Relaxed structures from a DFT study of Ti on Si's site at the C core of the 90° Shockley partial in SiC (F-43m)

They can include metastable forms and reference structures, such as a clean host or a free molecule. Learned potentials proposed many of the starting structures, and made any amorphous part.

The defect in the dipole's cell (C288Si287Ti), relaxed in r2SCAN:
576
Lattice="15.0888 -15.1411 0.0158 16.9147 15.1411 -0.0209 0 0 12.3218" pbc="T T T"
C 15.71 -12.927 0.015
Si 17.459 -12.286 0.015
C 12.054 -10.414 0.016
C 17.395 -10.399 0.01
Si 13.836 -9.779 0.014
C 8.441 -7.876 0.018
C 13.823 -7.883 0.009
Si 15.608 -7.255 0.007
Si 10.241 -7.239 0.006
C 15.644 -5.364 0.005
C 20.921 -5.388 0.002
Si 22.692 -4.796 0.016
Si 6.602 -4.693 0.013
Si 12.091 -4.714 0.003
Si 17.431 -4.735 0.002
C 22.734 -2.915 0.014
C 27.841 -2.916 0.003
C 6.527 -2.803 0.008
C 12.195 -2.823 0.001
Si 2.879 -2.196 0.013
Si 14.033 -2.197 0.002
C 2.624 -0.309 0.034
C 14.293 -0.314 0.002
Si 0.822 0.321 0.006
Si 6.054 0.361 0.019
C 16.278 2.211 -0.004
C 27.264 2.168 0.009
Si 29.044 2.83 0.001
Si 12.825 2.899 -0.002
C 18.153 4.733 -0.001
C 23.548 4.683 0.027
C 12.868 4.765 0.003
Si 25.349 5.337 0.005
Si 14.63 5.378 0
Si 19.95 5.354 0.004
C 9.34 7.24 -0.006
C 14.637 7.256 0.003
C 19.967 7.253 0.002
Si 11.104 7.851 0.015
Si 16.402 7.886 -0.002
Si 21.756 7.888 0.008
C 11.08 9.713 0.04
C 16.366 9.771 -0.006
C 21.732 9.79 -0.002
Si 12.825 10.355 0.001
Si 18.13 10.407 -0.007
C 18.036 12.296 -0.013
Si 14.467 12.904 -0.011
Si 24.493 -2.343 0.144
Si 10.915 0.501 0.138
Si 23.54 2.756 0.059
C 24.989 -0.529 0.532
C 26.44 -0.51 1.218
Si 8.815 0.506 1.167
C 20.031 -10.369 1.531
C 16.491 -7.886 1.547
C 21.775 -7.885 1.536
Si 18.261 -7.252 1.544
Si 23.545 -7.297 1.547
C 12.966 -5.352 1.549
C 18.29 -5.371 1.542
C 7.55 -5.295 1.55
Si 20.064 -4.756 1.543
Si 9.368 -4.659 1.51
Si 14.772 -4.729 1.546
C 20.145 -2.872 1.536
C 14.879 -2.836 1.547
C 9.411 -2.731 1.45
Si 21.918 -2.276 1.547
Si 26.937 -2.328 1.536
Si 11.339 -2.151 1.527
Si 16.695 -2.204 1.537
C 22.16 -0.385 1.485
C 16.935 -0.318 1.524
Si 18.76 0.31 1.495
Si 30.199 0.303 1.524
C 3.262 2.228 1.537
C 13.648 2.22 1.539
C 18.96 2.198 1.525
C 8.45 2.319 1.466
Si 20.794 2.804 1.53
Si 4.984 2.903 1.519
Si 10.201 2.947 1.524
Si 15.425 2.85 1.538
C 15.496 4.737 1.54
C 20.846 4.709 1.541
C 26.239 4.677 1.538
C 10.22 4.796 1.537
Si 6.697 5.4 1.507
Si 11.99 5.381 1.542
Si 17.275 5.367 1.539
C 17.292 7.258 1.54
Si 13.748 7.874 1.544
Si 19.072 7.89 1.54
C 13.715 9.752 1.544
C 19.043 9.786 1.537
Si 15.468 10.39 1.533
Si 20.823 10.431 1.537
C 15.381 12.27 1.521
Si 17.117 12.927 1.524
C 16.91 14.819 1.515
C 13.051 -12.94 1.557
Si 14.816 -12.298 1.558
C 14.738 -10.408 1.553
Si 11.13 -9.802 1.557
Si 16.506 -9.773 1.55
C 11.13 -7.884 1.55
Si 12.93 -7.253 1.55
Si 7.545 -7.228 1.561
C 23.538 -5.45 1.553
Si 25.286 -4.842 1.616
C 3.828 -2.813 1.558
Si 5.613 -2.144 1.571
C 5.34 -0.257 1.616
C 11.757 -0.299 1.589
Si 3.485 0.342 1.567
Si 13.5 0.329 1.558
C 24.38 2.103 1.648
Si 26.258 2.736 1.557
Si 22.654 5.329 1.567
C 11.989 7.245 1.553
C 22.668 7.253 1.55
C 25.244 -3.001 1.698
Si 23.914 0.225 1.845
C 9.093 -0.276 2.894
Ti 27.429 0.229 2.89
Si 8.602 -2.103 3.023
Si 21.337 0.268 3.014
Si 7.579 2.947 3.015
C 7.581 4.802 3.042
C 15.717 -12.929 3.096
Si 17.466 -12.288 3.097
C 12.054 -10.416 3.096
C 17.396 -10.403 3.09
Si 13.837 -9.78 3.092
Si 19.151 -9.762 3.082
C 8.441 -7.879 3.099
C 13.825 -7.885 3.089
C 19.132 -7.889 3.082
Si 15.609 -7.256 3.087
Si 20.895 -7.275 3.078
Si 10.237 -7.228 3.087
C 15.646 -5.366 3.084
C 20.903 -5.418 3.082
C 10.257 -5.3 3.073
Si 22.668 -4.847 3.087
Si 12.081 -4.703 3.088
Si 17.431 -4.736 3.082
Si 6.653 -4.635 3.096
C 22.674 -3.02 3.083
C 27.854 -2.878 3.089
C 12.165 -2.804 3.096
C 17.534 -2.848 3.078
C 6.648 -2.668 3.094
Si 2.871 -2.199 3.093
Si 14.024 -2.19 3.09
Si 19.323 -2.224 3.074
C 29.423 -0.379 3.051
C 2.631 -0.308 3.092
C 14.296 -0.307 3.11
C 19.544 -0.336 3.054
Si 0.832 0.319 3.08
Si 10.865 0.347 3.091
Si 16.103 0.324 3.083
C 11.016 2.238 3.059
C 16.285 2.212 3.076
C 21.657 2.156 3.093
C 27.223 2.241 3.09
C 5.824 2.351 3.071
Si 18.086 2.841 3.07
Si 29.038 2.823 3.077
Si 12.79 2.855 3.074
C 12.847 4.736 3.081
C 18.159 4.735 3.076
C 23.546 4.681 3.127
Si 25.351 5.334 3.091
Si 9.344 5.4 3.072
Si 14.619 5.364 3.08
Si 19.957 5.358 3.081
C 14.63 7.245 3.082
C 9.34 7.253 3.079
C 19.978 7.264 3.08
Si 11.109 7.85 3.098
Si 16.398 7.881 3.08
Si 21.772 7.906 3.086
C 11.092 9.705 3.122
C 16.363 9.767 3.077
C 21.764 9.83 3.078
Si 12.828 10.367 3.085
Si 18.127 10.405 3.075
C 18.03 12.294 3.069
Si 14.502 12.904 3.063
Si 6.017 0.501 3.218
Si 23.531 2.755 3.181
Si 24.356 -2.348 3.258
C 23.849 -0.512 3.722
Si 8.108 0.511 4.252
C 22.306 -0.502 4.397
C 13.047 -12.94 4.636
Si 14.814 -12.3 4.636
C 14.737 -10.409 4.633
C 20.031 -10.364 4.631
Si 11.148 -9.776 4.636
Si 16.506 -9.774 4.63
C 11.14 -7.869 4.627
C 16.489 -7.887 4.627
C 21.779 -7.88 4.619
Si 18.259 -7.255 4.623
Si 23.548 -7.283 4.634
Si 7.543 -7.228 4.64
Si 12.936 -7.247 4.628
C 12.972 -5.351 4.623
C 18.287 -5.376 4.623
C 23.546 -5.427 4.64
C 7.55 -5.298 4.635
Si 20.061 -4.767 4.62
Si 9.365 -4.661 4.625
Si 14.775 -4.729 4.624
C 20.135 -2.893 4.617
C 3.81 -2.832 4.628
C 14.885 -2.84 4.623
C 9.404 -2.733 4.621
Si 21.907 -2.329 4.606
Si 26.968 -2.271 4.634
Si 16.697 -2.204 4.619
Si 5.578 -2.145 4.631
C 26.729 -0.393 4.602
C 16.937 -0.319 4.618
Si 13.436 0.34 4.646
Si 18.739 0.315 4.599
Si 30.192 0.303 4.595
C 3.256 2.228 4.627
C 13.636 2.222 4.619
C 18.947 2.205 4.614
C 8.44 2.321 4.55
Si 15.423 2.847 4.615
Si 20.774 2.82 4.617
Si 4.98 2.909 4.622
Si 10.195 2.902 4.597
C 15.493 4.735 4.619
C 20.839 4.721 4.625
C 26.272 4.73 4.636
C 10.217 4.768 4.607
Si 22.647 5.342 4.648
Si 6.7 5.4 4.593
Si 11.984 5.371 4.623
Si 17.275 5.364 4.617
C 11.988 7.238 4.634
C 17.29 7.254 4.619
C 22.665 7.26 4.631
Si 13.748 7.87 4.623
Si 19.071 7.886 4.62
C 13.717 9.747 4.622
C 19.039 9.779 4.616
Si 15.469 10.391 4.619
Si 20.817 10.422 4.616
C 15.382 12.274 4.614
Si 17.121 12.93 4.612
C 16.923 14.823 4.609
Si 25.303 -4.824 4.677
C 25.283 -2.97 4.73
Si 11.296 -2.153 4.651
C 5.167 -0.283 4.685
C 11.576 -0.268 4.694
Si 3.424 0.334 4.652
C 24.555 2.149 4.741
Si 26.332 2.83 4.651
Si 24.984 0.27 4.952
C 7.828 -0.283 5.962
Si 21.509 0.261 6.04
Si 19.335 -2.221 6.148
Si 8.321 -2.137 6.095
C 19.63 -0.338 6.097
C 29.371 -0.341 6.141
Si 16.092 0.323 6.15
Si 27.577 0.271 6.099
C 21.688 2.159 6.134
C 5.876 2.256 6.147
Si 7.589 2.934 6.103
C 7.58 4.79 6.127
Si 9.345 5.387 6.146
Si 14.478 12.906 6.149
C 15.715 -12.926 6.18
Si 17.462 -12.284 6.178
C 12.055 -10.413 6.176
C 17.397 -10.397 6.171
Si 13.838 -9.777 6.174
Si 19.15 -9.743 6.164
C 8.441 -7.873 6.183
C 13.824 -7.882 6.17
C 19.138 -7.869 6.163
Si 15.609 -7.254 6.168
Si 20.907 -7.255 6.16
Si 10.241 -7.237 6.168
C 15.645 -5.363 6.166
C 20.928 -5.381 6.164
C 10.272 -5.325 6.153
Si 22.701 -4.786 6.178
Si 6.601 -4.693 6.175
Si 12.091 -4.714 6.163
Si 17.432 -4.734 6.162
C 22.754 -2.9 6.178
C 27.85 -2.916 6.167
C 6.526 -2.802 6.17
C 12.195 -2.822 6.161
C 17.537 -2.845 6.159
Si 2.88 -2.196 6.179
Si 14.033 -2.197 6.162
C 2.629 -0.309 6.204
C 14.293 -0.313 6.163
Si 0.829 0.322 6.181
Si 6.054 0.361 6.181
C 16.277 2.212 6.156
C 27.268 2.165 6.174
C 11.072 2.347 6.153
Si 18.079 2.843 6.152
Si 23.54 2.762 6.226
Si 29.047 2.832 6.163
Si 12.825 2.899 6.159
C 18.153 4.733 6.16
C 23.547 4.687 6.191
C 12.868 4.765 6.163
Si 25.348 5.343 6.173
Si 14.63 5.379 6.161
Si 19.95 5.355 6.164
C 9.341 7.242 6.155
C 14.636 7.257 6.163
C 19.967 7.253 6.163
Si 11.105 7.852 6.176
Si 16.402 7.886 6.161
Si 21.756 7.889 6.169
C 11.083 9.716 6.202
C 16.367 9.77 6.16
C 21.732 9.79 6.159
Si 12.829 10.356 6.163
Si 18.131 10.407 6.157
C 18.037 12.296 6.154
Si 24.525 -2.32 6.323
Si 10.915 0.501 6.299
C 25.054 -0.496 6.769
Si 8.815 0.506 7.328
C 26.586 -0.49 7.485
C 9.411 -2.731 7.611
C 22.163 -0.381 7.639
C 8.45 2.319 7.627
C 13.055 -12.935 7.716
Si 14.817 -12.295 7.718
C 14.739 -10.406 7.714
C 20.032 -10.367 7.693
Si 11.131 -9.802 7.717
Si 16.507 -9.772 7.711
C 11.13 -7.884 7.711
C 16.492 -7.885 7.707
C 21.777 -7.883 7.697
Si 12.93 -7.253 7.711
Si 18.262 -7.251 7.704
Si 23.547 -7.295 7.708
Si 7.544 -7.225 7.724
C 12.966 -5.351 7.709
C 18.292 -5.37 7.703
C 23.543 -5.447 7.715
C 7.55 -5.293 7.712
Si 20.066 -4.754 7.703
Si 9.368 -4.659 7.671
Si 14.772 -4.729 7.707
C 20.148 -2.87 7.695
C 3.829 -2.814 7.722
C 14.878 -2.836 7.707
Si 21.921 -2.273 7.706
Si 26.965 -2.327 7.714
Si 11.339 -2.15 7.688
Si 16.695 -2.204 7.698
Si 5.613 -2.144 7.733
C 11.757 -0.299 7.75
C 16.934 -0.318 7.684
Si 3.488 0.343 7.733
Si 13.5 0.329 7.718
Si 18.759 0.311 7.655
Si 30.18 0.311 7.686
C 3.264 2.229 7.7
C 13.648 2.22 7.7
C 18.959 2.199 7.686
Si 26.267 2.732 7.717
Si 20.793 2.805 7.691
Si 4.985 2.904 7.68
Si 10.201 2.947 7.685
Si 15.425 2.85 7.699
C 15.495 4.737 7.701
C 20.845 4.71 7.703
C 26.242 4.672 7.705
C 10.221 4.795 7.697
Si 22.652 5.332 7.729
Si 6.698 5.401 7.668
Si 11.99 5.381 7.703
Si 17.275 5.367 7.7
C 11.99 7.243 7.713
C 17.292 7.258 7.702
C 22.667 7.255 7.712
Si 13.748 7.873 7.705
Si 19.072 7.89 7.702
C 13.715 9.75 7.707
C 19.043 9.786 7.7
Si 15.465 10.394 7.699
Si 20.823 10.431 7.699
C 15.374 12.279 7.691
Si 17.113 12.929 7.691
C 16.894 14.821 7.689
Si 25.292 -4.839 7.779
C 5.343 -0.257 7.779
C 24.38 2.111 7.814
C 25.264 -2.996 7.866
Si 23.909 0.235 8.021
C 9.094 -0.276 9.055
Si 27.4 0.269 9.122
Si 19.15 -9.761 9.243
C 13.823 -7.887 9.249
C 19.131 -7.889 9.243
Si 15.608 -7.257 9.247
Si 20.895 -7.276 9.239
Si 10.236 -7.229 9.248
C 15.645 -5.366 9.245
C 20.902 -5.419 9.242
C 10.257 -5.301 9.234
Si 22.668 -4.849 9.247
Si 12.081 -4.703 9.249
Si 17.43 -4.736 9.242
C 22.672 -3.023 9.241
C 17.533 -2.848 9.238
Si 19.322 -2.225 9.233
Si 8.603 -2.103 9.184
C 19.543 -0.336 9.212
C 29.278 -0.336 9.183
Si 0.824 0.322 9.241
Si 16.103 0.324 9.244
Si 21.336 0.267 9.172
C 11.016 2.238 9.22
C 16.285 2.212 9.237
C 27.243 2.167 9.229
C 5.825 2.351 9.232
Si 18.086 2.84 9.232
Si 29.033 2.82 9.228
Si 7.58 2.947 9.177
Si 12.79 2.855 9.235
C 12.847 4.735 9.242
C 18.159 4.734 9.237
C 7.581 4.801 9.203
Si 9.343 5.399 9.233
Si 14.619 5.363 9.241
Si 19.956 5.358 9.242
C 14.629 7.245 9.244
C 9.339 7.251 9.24
C 19.978 7.264 9.241
Si 16.397 7.882 9.241
Si 21.772 7.906 9.247
C 16.361 9.769 9.239
C 21.764 9.829 9.239
Si 18.126 10.405 9.237
C 18.028 12.295 9.231
Si 14.465 12.916 9.221
C 15.716 -12.927 9.257
Si 17.466 -12.287 9.258
C 12.05 -10.421 9.255
C 17.396 -10.403 9.251
Si 13.834 -9.782 9.252
C 8.441 -7.88 9.26
Si 6.653 -4.635 9.257
C 27.847 -2.903 9.261
C 12.165 -2.805 9.257
C 6.649 -2.668 9.256
Si 2.869 -2.198 9.255
Si 14.024 -2.191 9.25
C 2.626 -0.307 9.255
C 14.296 -0.307 9.271
Si 10.866 0.347 9.252
C 21.656 2.156 9.253
Si 23.529 2.761 9.342
C 23.544 4.684 9.289
Si 25.35 5.332 9.25
Si 11.108 7.846 9.259
C 11.091 9.698 9.284
Si 12.827 10.358 9.252
Si 24.353 -2.35 9.413
Si 6.019 0.501 9.38
C 23.833 -0.516 9.86
Si 8.109 0.511 10.413
C 22.3 -0.507 10.555
C 26.721 -0.378 10.696
Si 30.147 0.308 10.746
C 8.44 2.321 10.711
C 13.037 -12.939 10.792
Si 14.809 -12.302 10.795
C 14.734 -10.411 10.794
C 20.03 -10.365 10.792
Si 11.149 -9.781 10.795
Si 16.504 -9.776 10.791
C 11.14 -7.873 10.787
C 16.487 -7.889 10.788
C 21.777 -7.882 10.78
Si 18.258 -7.257 10.783
Si 23.546 -7.286 10.795
Si 7.543 -7.229 10.8
Si 12.935 -7.248 10.788
C 12.972 -5.352 10.784
C 18.285 -5.378 10.783
C 23.542 -5.432 10.8
C 7.55 -5.298 10.796
Si 20.057 -4.77 10.78
Si 25.298 -4.83 10.836
Si 9.365 -4.662 10.786
Si 14.775 -4.73 10.785
C 20.13 -2.896 10.775
C 3.811 -2.832 10.787
C 14.885 -2.841 10.784
C 9.404 -2.733 10.782
Si 21.899 -2.334 10.762
Si 26.954 -2.271 10.788
Si 11.296 -2.153 10.812
Si 16.697 -2.205 10.78
Si 5.578 -2.145 10.792
C 5.168 -0.283 10.845
C 16.937 -0.319 10.779
Si 3.424 0.335 10.811
Si 13.436 0.34 10.807
Si 18.739 0.314 10.76
C 3.256 2.228 10.787
C 13.636 2.222 10.78
C 18.947 2.204 10.775
Si 15.423 2.847 10.776
Si 20.773 2.819 10.778
Si 26.334 2.81 10.799
Si 4.98 2.909 10.783
Si 10.195 2.901 10.758
C 15.493 4.735 10.78
C 20.839 4.72 10.787
C 26.276 4.714 10.785
C 10.216 4.767 10.768
Si 22.646 5.342 10.81
Si 6.699 5.399 10.754
Si 11.984 5.37 10.784
Si 17.275 5.364 10.778
C 11.987 7.235 10.795
C 17.29 7.254 10.779
C 22.664 7.26 10.792
Si 13.748 7.867 10.785
Si 19.071 7.885 10.781
C 13.716 9.742 10.786
C 19.039 9.778 10.776
Si 15.463 10.395 10.777
Si 20.817 10.421 10.777
C 15.368 12.286 10.768
Si 17.111 12.93 10.768
C 16.887 14.823 10.755
C 25.272 -2.979 10.887
C 11.576 -0.269 10.855
C 24.552 2.141 10.894
Si 24.963 0.253 11.078
C 7.828 -0.284 12.123
Si 21.509 0.257 12.203
Si 27.54 0.273 12.231
Si 19.147 -9.745 12.325
C 19.135 -7.872 12.324
Si 20.904 -7.259 12.321
C 10.272 -5.327 12.314
C 17.536 -2.846 12.32
Si 19.334 -2.223 12.31
Si 8.321 -2.137 12.256
C 19.631 -0.34 12.259
C 29.344 -0.34 12.308
Si 16.092 0.323 12.311
C 21.688 2.156 12.294
C 5.875 2.256 12.308
C 11.072 2.347 12.314
Si 18.079 2.842 12.314
Si 7.589 2.934 12.264
C 7.579 4.789 12.288
Si 9.345 5.386 12.307
